DFT results

formula & system & theory & result \\
\hline
6-atom cobalt cluster supported on α-cristobalite SiO2(101) with Si-H groups at a coverage of 4.9 nm⁻² & lowest heaped or upright form & r²SCAN+rVV10 & shortest Co-Co distance in the cluster 2.26 angstrom; minimum distance to surface H atoms 1.59 angstrom; cluster net charge from Bader analysis 0.29 e; Hirshfeld-partitioned net spin moment on the supported cluster 13.8 μB; E_adh, frozen free-cluster reference (positive = bound) 1.48 eV \\
Co_6 cluster on the clean RuAl(110) surface & lowest flat-lying form & PBEsol & shortest Co-Co distance in the cluster 2.29 angstrom; minimum distance to surface Ru atoms 2.31 angstrom; cluster net charge from Bader analysis -0.94 e; Hirshfeld-partitioned net spin moment on the supported cluster 11.0 μB; E_adh, frozen free-cluster reference (positive = bound) 15.20 eV \\